First-principles data

Formula	Case	Method	Minimum V–Si interatomic distance in charge state 0 [Å]	off-centre displacement of the V atom at charge 0 [Å]
diamond cubic silicon	vanadium at a substitutional site	HSE06	2.47	0.31